Computed values

Sr4SSe3 [P4/mmm] by DFT-HSE06 -> computed E_g (direct) 3.127 eV